Calculated properties

[DFT-r2SCAN] BaGdCuO2(BO3) (space group P4bm), (112) slab (remark: may be polar): surface energy σ = 1.1 J/m^2
[DFT-r2SCAN] V2PdN (space group P63/mmc), (10-11) surface: surface energy σ = 2.2 J/m^2
[DFT-r2SCAN] Pd5Au2Sn(116) slab (space group I4/mmm): surface energy σ = 1.4 J/m^2
[DFT-r2SCAN] Th3Si4(100) slab (space group Immm): surface energy σ = 1.1 J/m^2
[DFT-r2SCAN] Na2AuBi2(001) slab (space group C2/m): surface energy σ = 0.4 J/m^2
[DFT-r2SCAN] Fe4Pt(121) slab (space group I4/m): surface energy σ = 2.3 J/m^2
[DFT-r2SCAN] TaCo2B2(110) slab (space group I4/mmm), non-spin-polarized: surface energy σ = 3.4 J/m^2
[DFT-r2SCAN] ordered ScSe0.75S0.25(201) slab (space group Cmmm): surface energy σ = 0.5 J/m^2
[DFT-r2SCAN] Co21In2B6 (space group Fm-3m), (110) surface: surface energy σ = 2.3 J/m^2
[DFT-r2SCAN] NaFe4B4(120) slab (space group P4_2/n): surface energy σ = 1.8 J/m^2
[r2SCAN+U] BaMn2F6(11-22) slab (space group P-31m): surface energy σ = 0.5 J/m^2
[DFT-r2SCAN] BaPd3P2 (space group C2/m), (10-1) surface: surface energy σ = 0.8 J/m^2
[DFT-r2SCAN] LiCaN(201) slab (space group Pnma): surface energy σ = 0.9 J/m^2
[DFT-r2SCAN] Ca6NbO8(100) slab (space group Fm-3m) (remark: may be polar): surface energy σ = 0.8 J/m^2
[DFT-r2SCAN] NiP3 (space group Im-3), (110) surface, no spin: surface energy σ = 0.9 J/m^2
[DFT-r2SCAN] chalcopyrite ZnSiP2 (space group I-42d), (110) surface: surface energy σ = 1.0 J/m^2
[DFT-r2SCAN] Cs3AuSn4 (space group Pmmn), (100) surface: surface energy σ = 0.2 J/m^2
[DFT-r2SCAN] VO2(60-1) slab (space group C2): surface energy σ = 0.9 J/m^2
[r2SCAN+rVV10] TlGaTe2 (space group I4/mcm), (321) surface: surface energy σ = 0.4 J/m^2
[r2SCAN+rVV10] HgBiAs(01-12) slab (space group P3m1) (remark: perhaps lowered by a distortion): surface energy σ = 0.5 J/m^2
[DFT-r2SCAN] Li2PtIn8 (space group P4/mmm), (001) surface: surface energy σ = 0.5 J/m^2
[DFT-r2SCAN] ScNb2O6(10-1) slab (space group P2_1/c): surface energy σ = 1.0 J/m^2
[DFT-r2SCAN] Ta3NiB3(021) slab (space group Cmcm), non-spin-polarized: surface energy σ = 3.7 J/m^2
[r2SCAN+rVV10] AgCd2InSe4(102) slab (space group I-42m): surface energy σ = 0.5 J/m^2